{"formula": "Ag2ZnSiO4", "sg": "C2/m, No. 12", "xc": "MACE-MPA-0 (machine-learned potential)", "remark": "without LO-TO splitting", "top zone-centre optical mode [cm-1]": 672}
{"formula": "CFN", "sg": "Pmmn, No. 59", "case": "1.5 GPa", "xc": "r²SCAN+D3(BJ)", "remark": "without LO-TO splitting", "top zone-centre optical mode [cm-1]": 2378}
{"formula": "Fe2CoPt8", "sg": "C2/m, No. 12", "xc": "EAM (force field)", "remark": "without LO-TO splitting", "top zone-centre optical mode [cm-1]": 226}
{"formula": "Ta5W2", "sg": "I4/mmm, No. 139", "xc": "PET-OMat-S (machine-learned potential)", "remark": "without LO-TO splitting", "top zone-centre optical mode [cm-1]": 181}
{"formula": "Sn4Pb2S3Te3", "sg": "P3m1, No. 156", "xc": "PET-OMat-S (machine-learned potential)", "remark": "without LO-TO splitting", "top zone-centre optical mode [cm-1]": 205}
{"formula": "Mn5Ru", "sg": "Amm2, No. 38", "xc": "MACE-MPA-0 (machine-learned potential)", "remark": "without LO-TO splitting", "top zone-centre optical mode [cm-1]": 221}
{"formula": "TiMn2Cd", "sg": "P4/mmm, No. 123", "xc": "MACE-MPA-0 (machine-learned potential)", "remark": "without LO-TO splitting", "top zone-centre optical mode [cm-1]": 233}
{"formula": "BaRu2GeP", "sg": "I4mm, No. 107", "xc": "hybrid DFT (HSE06)", "remark": "without LO-TO splitting", "top zone-centre optical mode [cm-1]": 377}
{"formula": "BaCdSn2O6", "sg": "R32, No. 155", "xc": "SevenNet-l3i5 (machine-learned potential)", "remark": "without LO-TO splitting", "top zone-centre optical mode [cm-1]": 694}
{"formula": "Ca2PbBr6", "sg": "P-31m, No. 162", "xc": "PET-OMat-S+D3(BJ) (machine-learned potential)", "remark": "without LO-TO splitting", "top zone-centre optical mode [cm-1]": 205}
{"formula": "thortveitite-type manganese pyrovanadate", "case": "ε_biax = -1.6% in the (001) plane", "xc": "PET-OMat-S (machine-learned potential)", "remark": "without LO-TO splitting", "top zone-centre optical mode [cm-1]": 854}
{"formula": "In2Cu2BiSb", "sg": "P-4m2, No. 115", "xc": "PET-MAD-S 1.6 (machine-learned potential)", "remark": "without LO-TO splitting", "top zone-centre optical mode [cm-1]": 143}
{"formula": "Pb5C2Ge3", "sg": "R3m, No. 160", "xc": "PET-OMAD-S (machine-learned potential)", "remark": "without LO-TO splitting", "top zone-centre optical mode [cm-1]": 446}
{"formula": "CsInSe", "sg": "P4/nmm, No. 129", "xc": "SevenNet-0 (machine-learned potential)", "remark": "without LO-TO splitting", "top zone-centre optical mode [cm-1]": 121}
{"formula": "Ge2SeTe", "sg": "P4/mmm, No. 123", "xc": "DFT (r2SCAN)", "remark": "without LO-TO splitting", "top zone-centre optical mode [cm-1]": 91}
{"formula": "PbSn2ZnTe4", "sg": "P2/m, No. 10", "xc": "PET-OMat-S (machine-learned potential)", "remark": "without LO-TO splitting", "top zone-centre optical mode [cm-1]": 117}